Calculated properties

[DFT (r2SCAN)] Zr3WRe5 (space group Cmcm), (112) surface: surface energy per unit area = 3.08 J/m2
[DFT (r2SCAN)] MgHgSi2N4 (space group I-4), (102) surface: surface energy per unit area = 1.99 J/m2
[DFT (r2SCAN)] BaTiSe₃ (barium titanium selenide) (space group Cmc2₁): average volume per atom = 26.4 Å3/atom
[DFT (r2SCAN)] UZrN₂ (space group R3̄m): G-modulus = 130 GPa, Young's modulus = 328 GPa
[DFT (r2SCAN)] ZnCo₂N₂ (space group P3̄m1): net spin moment = 0.00 μB/atom
[hybrid DFT (HSE06)] Ba₂AlTaO₆ (barium aluminum tantalate) (space group P6₃mc): net spin moment = 0.00 μB/atom
[hybrid DFT (HSE06)] CaO₂ (calcium peroxide) (space group C2/c): computed min. direct gap = 5.84 eV
[DFT (r2SCAN)] Zr₁₀ON₁₀ (space group P1): bulk elastic modulus = 234 GPa